Calculated properties

When an adsorbed layer of ethylbenzene (PhEt) molecules on the (101̄5) face of Ru (1.35 nm² cell, PhEt: ethylbenzene) is calculated with rev-vdW-DF2, the work function at an adsorbate density of 0.7 nm⁻² is 4.27 eV, the average net Bader charge on each adsorbate at 0.7 nm^-2 is -0.30 e, the work function at an adsorbate density of 1.5 nm⁻² is 3.67 eV, the average net Bader charge on each adsorbate at 1.5 nm^-2 is -0.35 e, the work function at an adsorbate density of 2.2 nm⁻² is 3.60 eV and the average net Bader charge on each adsorbate at 2.2 nm^-2 is -0.47 e.
We ran r2SCAN+rVV10 on a full inhibitor layer of octylphosphonic acid (bound by OctPO3H2 → PC8H18O3* + ½ H2) on clean Mo(110) (in-plane cell area 1.54 nm², areal density of 5.9 molecules/nm²) and found that its vacuum level relative to the Fermi level, E_vac − EF is 2.55 eV.